DFT results

ScGaO3 (C2/c), electrons by r²SCAN + spin-orbit coupling → thermoelectric power at room temperature and a carrier density of 1e+18 cm⁻³ -414 uV/K, thermoelectric power at room temperature and a carrier density of 1e+19 cm⁻³ -222 uV/K, thermoelectric power at room temperature and a carrier density of 1e+20 cm⁻³ -76 uV/K, thermoelectric power at room temperature and a carrier density of 1e+21 cm⁻³ -50 uV/K
F2O6P2Ti (P-3m1), electrons by r²SCAN + spin-orbit coupling → thermoelectric power at room temperature and a carrier density of 1e+18 cm⁻³ -613 uV/K, thermoelectric power at room temperature and a carrier density of 1e+19 cm⁻³ -416 uV/K, thermoelectric power at room temperature and a carrier density of 1e+20 cm⁻³ -222 uV/K, thermoelectric power at room temperature and a carrier density of 1e+21 cm⁻³ -68 uV/K
calcium orthogermanate (Pnma), electrons by HSE06 + spin-orbit coupling → thermoelectric power at room temperature and a carrier density of 1e+18 cm⁻³ -392 uV/K, thermoelectric power at room temperature and a carrier density of 1e+19 cm⁻³ -203 uV/K, thermoelectric power at room temperature and a carrier density of 1e+20 cm⁻³ -63 uV/K
Ag2CdS4Si (I-42m), holes by r²SCAN + spin-orbit coupling → thermoelectric power at room temperature and a carrier density of 1e+18 cm⁻³ 597 uV/K, thermoelectric power at room temperature and a carrier density of 1e+19 cm⁻³ 399 uV/K, thermoelectric power at room temperature and a carrier density of 1e+20 cm⁻³ 201 uV/K, thermoelectric power at room temperature and a carrier density of 1e+21 cm⁻³ 62 uV/K
CaV2O6 (C2/m), holes by r²SCAN + spin-orbit coupling (remark: The holes are so heavy that they may hop rather than move in bands, which the calculation assumes) → thermoelectric power at room temperature and a carrier density of 1e+18 cm⁻³ 773 uV/K, thermoelectric power at room temperature and a carrier density of 1e+19 cm⁻³ 575 uV/K, thermoelectric power at room temperature and a carrier density of 1e+20 cm⁻³ 380 uV/K, thermoelectric power at room temperature and a carrier density of 1e+21 cm⁻³ 202 uV/K
SC16 copper(I) chloride, holes by r²SCAN + spin-orbit coupling (remark: The undoped crystal's own electrons and holes change the coefficient by 10 μV/K or more up to 10¹⁸ per cm³ at 600 K and up to 10¹⁹ at 900 K, and the second set's often at heavier doping and lower temperature too. Those values, of which some even have their sign reversed, hang on the gap, and on giving electrons and holes the same relaxation time. r2SCAN usually makes a gap too narrow. HSE06 gives these bands a gap of 2.13 eV) → thermoelectric power at room temperature and a carrier density of 1e+18 cm⁻³ 676 uV/K, thermoelectric power at room temperature and a carrier density of 1e+19 cm⁻³ 479 uV/K, thermoelectric power at room temperature and a carrier density of 1e+20 cm⁻³ 294 uV/K, thermoelectric power at room temperature and a carrier density of 1e+21 cm⁻³ 152 uV/K
ScGa3N4 (Cm), holes by r²SCAN + spin-orbit coupling → thermoelectric power at room temperature and a carrier density of 1e+18 cm⁻³ 662 uV/K, thermoelectric power at room temperature and a carrier density of 1e+19 cm⁻³ 465 uV/K, thermoelectric power at room temperature and a carrier density of 1e+20 cm⁻³ 272 uV/K, thermoelectric power at room temperature and a carrier density of 1e+21 cm⁻³ 114 uV/K
bismuth selenite (P21/c), holes by r²SCAN + spin-orbit coupling (remark: The holes are so heavy that they may hop rather than move in bands, which the calculation assumes) → thermoelectric power at room temperature and a carrier density of 1e+18 cm⁻³ 719 uV/K, thermoelectric power at room temperature and a carrier density of 1e+19 cm⁻³ 521 uV/K, thermoelectric power at room temperature and a carrier density of 1e+20 cm⁻³ 322 uV/K, thermoelectric power at room temperature and a carrier density of 1e+21 cm⁻³ 122 uV/K
neodymium oxybromide (P4/nmm), holes by r²SCAN + spin-orbit coupling → thermoelectric power at room temperature and a carrier density of 1e+18 cm⁻³ 605 uV/K, thermoelectric power at room temperature and a carrier density of 1e+19 cm⁻³ 409 uV/K, thermoelectric power at room temperature and a carrier density of 1e+20 cm⁻³ 227 uV/K, thermoelectric power at room temperature and a carrier density of 1e+21 cm⁻³ 81 uV/K
F3Mg3N (Pm-3m), holes by HSE06 + spin-orbit coupling → thermoelectric power at room temperature and a carrier density of 1e+18 cm⁻³ 667 uV/K, thermoelectric power at room temperature and a carrier density of 1e+19 cm⁻³ 470 uV/K, thermoelectric power at room temperature and a carrier density of 1e+20 cm⁻³ 275 uV/K, thermoelectric power at room temperature and a carrier density of 1e+21 cm⁻³ 110 uV/K
lead sesquioxide (R-3), holes by r²SCAN + spin-orbit coupling → thermoelectric power at room temperature and a carrier density of 1e+18 cm⁻³ 675 uV/K, thermoelectric power at room temperature and a carrier density of 1e+19 cm⁻³ 476 uV/K, thermoelectric power at room temperature and a carrier density of 1e+20 cm⁻³ 279 uV/K, thermoelectric power at room temperature and a carrier density of 1e+21 cm⁻³ 92 uV/K
Cs3(B12H12)Cl (R-3m), electrons by r²SCAN + spin-orbit coupling → thermoelectric power at room temperature and a carrier density of 1e+18 cm⁻³ -389 uV/K, thermoelectric power at room temperature and a carrier density of 1e+19 cm⁻³ -200 uV/K, thermoelectric power at room temperature and a carrier density of 1e+20 cm⁻³ -81 uV/K, thermoelectric power at room temperature and a carrier density of 1e+21 cm⁻³ -33 uV/K
Ge5Si11 (P1), holes by HSE06 + spin-orbit coupling → thermoelectric power at room temperature and a carrier density of 1e+18 cm⁻³ 450 uV/K, thermoelectric power at room temperature and a carrier density of 1e+19 cm⁻³ 265 uV/K, thermoelectric power at room temperature and a carrier density of 1e+20 cm⁻³ 125 uV/K, thermoelectric power at room temperature and a carrier density of 1e+21 cm⁻³ 29 uV/K
Br6Cs2Po (Fm-3m), holes by r²SCAN + spin-orbit coupling → thermoelectric power at room temperature and a carrier density of 1e+18 cm⁻³ 711 uV/K, thermoelectric power at room temperature and a carrier density of 1e+19 cm⁻³ 512 uV/K, thermoelectric power at room temperature and a carrier density of 1e+20 cm⁻³ 313 uV/K, thermoelectric power at room temperature and a carrier density of 1e+21 cm⁻³ 109 uV/K
lanthanum tantalate (Cmc21), electrons by HSE06 + spin-orbit coupling → thermoelectric power at room temperature and a carrier density of 1e+18 cm⁻³ -582 uV/K, thermoelectric power at room temperature and a carrier density of 1e+19 cm⁻³ -386 uV/K, thermoelectric power at room temperature and a carrier density of 1e+20 cm⁻³ -210 uV/K, thermoelectric power at room temperature and a carrier density of 1e+21 cm⁻³ -91 uV/K
orthorhombic perovskite sodium magnesium hydride, holes by HSE06 + spin-orbit coupling → thermoelectric power at room temperature and a carrier density of 1e+18 cm⁻³ 523 uV/K, thermoelectric power at room temperature and a carrier density of 1e+19 cm⁻³ 327 uV/K, thermoelectric power at room temperature and a carrier density of 1e+20 cm⁻³ 147 uV/K, thermoelectric power at room temperature and a carrier density of 1e+21 cm⁻³ 80 uV/K
B1 silver bromide, electrons by HSE06 + spin-orbit coupling → thermoelectric power at room temperature and a carrier density of 1e+18 cm⁻³ -298 uV/K, thermoelectric power at room temperature and a carrier density of 1e+19 cm⁻³ -123 uV/K, thermoelectric power at room temperature and a carrier density of 1e+20 cm⁻³ -32 uV/K
iron arsenide (FeAs4) (C2/m), electrons by r²SCAN + spin-orbit coupling (remark: The undoped crystal's own electrons and holes change the coefficient by 10 μV/K or more up to 10¹⁸ per cm³ at 300 K, up to 10¹⁹ at 600 K and up to 10²⁰ at 900 K, and the second set's often at heavier doping and lower temperature too. Those values, of which some even have their sign reversed, hang on the gap, and on giving electrons and holes the same relaxation time. r2SCAN usually makes a gap too narrow. HSE06 gives these bands a gap of 0.66 eV) → thermoelectric power at room temperature and a carrier density of 1e+18 cm⁻³ -332 uV/K, thermoelectric power at room temperature and a carrier density of 1e+19 cm⁻³ -193 uV/K, thermoelectric power at room temperature and a carrier density of 1e+20 cm⁻³ -106 uV/K, thermoelectric power at room temperature and a carrier density of 1e+21 cm⁻³ -82 uV/K
Bi12TiO20 (I23), holes by r²SCAN + spin-orbit coupling → thermoelectric power at room temperature and a carrier density of 1e+18 cm⁻³ 622 uV/K, thermoelectric power at room temperature and a carrier density of 1e+19 cm⁻³ 424 uV/K, thermoelectric power at room temperature and a carrier density of 1e+20 cm⁻³ 232 uV/K, thermoelectric power at room temperature and a carrier density of 1e+21 cm⁻³ 78 uV/K
tungsten molybdenum selenide (W3MoSe8) (P-6m2), electrons by HSE06 + spin-orbit coupling → thermoelectric power at room temperature and a carrier density of 1e+18 cm⁻³ -535 uV/K, thermoelectric power at room temperature and a carrier density of 1e+19 cm⁻³ -342 uV/K, thermoelectric power at room temperature and a carrier density of 1e+20 cm⁻³ -171 uV/K, thermoelectric power at room temperature and a carrier density of 1e+21 cm⁻³ -47 uV/K
Cu2MgIn2S5 (Cm), electrons by HSE06 + spin-orbit coupling → thermoelectric power at room temperature and a carrier density of 1e+18 cm⁻³ -281 uV/K, thermoelectric power at room temperature and a carrier density of 1e+19 cm⁻³ -112 uV/K, thermoelectric power at room temperature and a carrier density of 1e+20 cm⁻³ -31 uV/K
NdPdAs (P63/mmc), holes by r²SCAN + spin-orbit coupling (remark: The undoped crystal's own electrons and holes change the coefficient by 10 μV/K or more up to 10²⁰ per cm³ at 300 K, up to 10²¹ at 600 K and up to 10²¹ at 900 K, and the second set's often at heavier doping and lower temperature too. Those values, of which some even have their sign reversed, hang on the overlap, and on giving electrons and holes the same relaxation time. r2SCAN can close a real gap. In the DFT code and without spin-orbit coupling, HSE06 gives these bands no gap) → thermoelectric power at room temperature and a carrier density of 1e+18 cm⁻³ -8 uV/K, thermoelectric power at room temperature and a carrier density of 1e+19 cm⁻³ -7 uV/K, thermoelectric power at room temperature and a carrier density of 1e+20 cm⁻³ -6 uV/K, thermoelectric power at room temperature and a carrier density of 1e+21 cm⁻³ 10 uV/K
Na2SO4 (Cmcm), electrons by HSE06 + spin-orbit coupling → thermoelectric power at room temperature and a carrier density of 1e+18 cm⁻³ -410 uV/K, thermoelectric power at room temperature and a carrier density of 1e+19 cm⁻³ -218 uV/K, thermoelectric power at room temperature and a carrier density of 1e+20 cm⁻³ -71 uV/K
monoclinic cobalt diantimonide, holes by r²SCAN + spin-orbit coupling (remark: The undoped crystal's own electrons and holes change the coefficient by 10 μV/K or more up to 10²⁰ per cm³ at 300 K, up to 10²⁰ at 600 K and up to 10²¹ at 900 K, and the second set's often at heavier doping and lower temperature too. Those values, of which some even have their sign reversed, hang on the overlap, and on giving electrons and holes the same relaxation time. HSE06 gives these bands no gap) → thermoelectric power at room temperature and a carrier density of 1e+18 cm⁻³ 2 uV/K, thermoelectric power at room temperature and a carrier density of 1e+19 cm⁻³ 5 uV/K, thermoelectric power at room temperature and a carrier density of 1e+20 cm⁻³ 32 uV/K, thermoelectric power at room temperature and a carrier density of 1e+21 cm⁻³ 24 uV/K